First-principles data

r2SCAN on r2SCAN+rVV10 geometries run on pristine Ta(110), surface Ta atom (bonded to 10 Ta, and to 2 Si of the adsorbate; 0.1 Å below the adsorbate-free surface's top heavy atom) beside reacted Si2Cl6 (split into ClSi (on Ta), 5 × Cl (on Ta) and Si (on Ta)), coverage 0.81 × 10¹⁴ cm⁻² (remark: other products may be lower) finished: Bader charge on Ta in the ground state = 0.20 e, Bader charge on Ta in the core-hole state, including the charge of the hole = -0.68 e